At the r2SCAN with the gap of G₀W₀@r2SCAN, with independent particles level, Li2Mg2S3 in R-3m (gap: G0W0) shows a highest principal long-wave refractive index of 2.07 and an energy of the single oscillator that stands for its dispersion of 9.0 eV.
At the evGW0 from r2SCAN level, AgAl3As2Se2 in P-4m2 shows a least direct gap by evGW0 of 2.56 eV.
According to r²SCAN, the (010) Cs2Rb8Cr11Te16 surface in Cm has a surface energy of 0.12 J/m².
According to HSE06, KCu2ScB2S6 in P-3 has a theoretical band gap of 2.76 eV.